First-principles data

When an amorphous Ti0.33Si0.67 contact on Si (sample 4) with B in place of the Si atom at site 11 in the film (adjacent to 5 Ti and 3 Si) is calculated with r2SCAN (VASP, relaxed), the energy of segregation from the bulk is -0.702 eV, the electron barrier height shift is -0.212 eV and the dopant-induced volume change ΔV is -0.594 Å³.